DFT results

- amorphous InGaZnO4 of low density (4.75 g/cm³), O atom (neighbours Ga at 1.77 Å (which has 4 O), Ga at 1.79 Å (4 O); 2.46 Å from the defect) at an O vacancy (charge 0; the missing O was bonded to 1 In, 2 Ga and 1 Zn; nearest metals Ga at 1.6 Å, In at 2.1 Å, Ga at 2.2 Å, Zn at 2.5 Å and Ga at 2.9 Å): r²SCAN ΔSCF (remark: not checked against measurements; a learned potential made the glass) XPS chemical shift ΔEb of the O 1s level relative to its mean in the defect-free film -0.93 eV